1. TiMo3S6Se2 (space group Cm), sheet, 1 layer: PBE+D3(BJ) (remark: doubtful) electron affinity 5.72 eV
2. wurtzite AlP (space group P63mc), neutral Al vacancy, 36-atom cell, Al-rich: PBE (remark: doubtful: it includes the strain energy of another functional's geometry) formation energy 4.91 eV
3. MoSi2C3 (space group Imm2), (010) surface, 19.3 Å film: LDA work function 5.48 eV
4. InN (space group F-43m), (1 1 0) slab, 8.9 Å slab: r²SCAN ionization energy 5.32 eV
5. TiW6 (space group C2/m), (1 1 0) slab, 4.3 Å slab: EAM (force field) surface energy 2.68 J/m²
6. GeO2 (space group C2), Sb_Ge (site 2 of 3), 1 out of 8: PBE net spin moment of the cell 1 μB, largest spin moment on one atom 0.211 μB
7. Cd3Hg2Se5 (space group I-4m2), (1 0 0) slab, 4.3 Å slab: LDA (remark: doubtful: it includes the strain energy of another functional's geometry) surface energy 0.37 J/m²
8. bcc Cr, neutral V_Cr, 32-atom simulation cell, with respect to the elemental phases: TPSS (remark: doubtful: it includes the strain energy of another functional's geometry) formation energy 3.26 eV; vs expt.: Cr (bcc, Im-3m): vacancy formation energy = 2 eV
9. GeSi2N4 (space group Cc), neutral N vacancy (site 1 of 4), 28-atom cell: PBE net spin moment of the cell 1 μB, largest spin moment on one atom 0.060 μB
10. Ru2TaTi (space group P4/mmm), (1 1 0) slab, 8.8 Å slab: PBEsol work function 4.66 eV
11. alpha-HgI2 (space group P42/nmc), ultrathin sheet, 5L: r²SCAN+D3(BJ) ionization energy 6.26 eV
12. Ge4SeSnTe4 (space group Cm), As_Te (site 4 of 4), 1 out of 12: rVV10 substitution energy 0.68 eV